Calculated properties

Compound; Symmetry; Case; Theory; Remark; Result; experiment
Tl3ZnAsSe4; P1, No. 1; -; DFT-r2SCAN; -; V/N 29.2 Å3/atom; -
InPt3Mg4; P4/mmm, No. 123; -; DFT-PBEsol; -; electronic DOS in a window of about ±0.2 eV centered on the Fermi energy 0.310 states/eV per atom; -
NbHf3CN3; Amm2, No. 38; -0.5% biaxial strain in the (001) plane; MS-PBEl; -; electronic DOS in a window of about ±0.2 eV centered on the Fermi energy 0.288 states/eV per atom; -
Ga6K; Pm-3m, No. 221; -; DFT-HSE06; -; electronic DOS in a window of about ±0.2 eV centered on the Fermi energy 0.326 states/eV per atom; -
RuP4; C2221; -; DFT-r2SCAN; -; electron band mass 0.33 m_e; -
Cu2ZnSiS2Se2; Fmm2; -; DFT-r2SCAN; -; V/N 19.4 Å3/atom; -
CrVNb2; P4/mmm, No. 123; -; DFT-PBEsol; -; "elastic tensor component C13 145.6 GPa; elastic tensor component C33 306.5 GPa; elastic tensor component C44 12.01 GPa; Poisson's ratio (Hill) 0.430; polycrystalline P-wave velocity 5.459 km/s; S-wave velocity of the polycrystalline material 1.913 km/s"; -
InSbSe2; C2/c, No. 15; -; DFT-r2SCAN; -; "D_calc 5.926 g/cm^3; mean NN distance 2.712 Å; unit-cell edge length a 17.59 Å; b 3.819 Å; lattice constant c 6.804 Å; conventional unit cell angle β 104.7 °"; -
Ta2TiZr3Ge4; Amm2, No. 38; -; HISS+SOC; -; electronic DOS in a window of about ±0.2 eV centered on the Fermi energy 0.313 states/eV per atom; -
In4LiY5; P4/mmm, No. 123; +2.4% uniaxial strain along [100]; MN15-L; -; electronic DOS in a window of about ±0.2 eV centered on the Fermi energy 0.760 states/eV per atom; -
PtIrGdCa; Amm2, No. 38; -; MACE-MPA-0 (machine-learned potential); -; ΔEf -0.75 eV atom⁻¹; -
WInO4; P-3m1; -; DFT-r2SCAN; -; electron band mass 2.11 m_e; -
TiC; Cmmm, No. 65; -; SCAN+rVV10; -; "electronic DOS in a window of about ±0.2 eV centered on the Fermi energy 0.258 states/eV per atom; mean Fermi speed 5.404 10⁵ m/s"; -
Bi4CaSrBa2Li4; C2/m, No. 12; -; DFT-HSE06; -; computed min. direct gap 1.110 eV; -
Y4H11F; Cm, No. 8; -; DFT-PBEsol; without LO-TO splitting; highest phonon wavenumber at q = 0 (without LO–TO splitting) 1438 cm-1; -
Al2Au5; I4/mmm, No. 139; at 2.5 GPa; AM05; -; computed Eg 0.00 eV; Al2Au5 (orthorhombic) at ambient pressure: band gap = 0 eV (metallic, no gap)
SiTe2; Pa-3, No. 205; +0.8% uniaxial strain along [111]; r²SCAN+rVV10; -; electronic DOS in a window of about ±0.4 eV centered on the Fermi energy 0.556 states/eV per atom; -
AuV; Pm-3m, No. 221; -; DFT-PBEsol; -; B0 158 GPa; -
HfLaPO6; P312, No. 149; -; DFT-PBEsol; -; ΔEf -3.02 eV atom⁻¹; -
Ga2ZnMgBa; F222, No. 22; -; vdW-DF2; doubtful: it includes the strain energy of another functional's geometry; ΔEf -0.34 eV atom⁻¹; -
ZnSb2O6; C2/m, No. 12; -; DFT-PBEsol; -; ΔEf -1.35 eV atom⁻¹; -
C4S6; P2_1/c, No. 14; at 1.5 GPa; r²SCAN+D3(BJ); doubtful; electron band mass 1.09 m_e; -
MgSiO3 post-perovskite; -; -; PBE0; -; computed Eg 7.79 eV; MgSiO3 (enstatite, Pbca): band gap = 8.8 eV (300 K, normal-incidence specular reflectance)
Ni3Pt4Pd; I4/mmm, No. 139; +1.5% biaxial strain in the (110) plane; DFT-r2SCAN; doubtful; "E_strained − E_unstrained 7.542 meV/atom; average in-plane stress (tensile positive) 5.677 GPa"; -